Simulation summary

Task: estimate the r²SCAN result for the monoclinic La$_{4}$Y$_{2}$O$_{9}$(0 0 1) surface (No. 12) (remark: about 0.4 eV less on a face of like energy).
Answer: semilocal electron affinity 1.38 eV and semilocal ionisation energy 5.72 eV